Simulation summary

When HfN adsorbed on Hf/N-terminated HfN(100) is calculated with rev-vdW-DF2 (remark: this method missed its lab check; the program warned about an electronic state), the ΔE_f (vs. Hf(s), NH₃(g), H₂(g)) is 0.42 eV.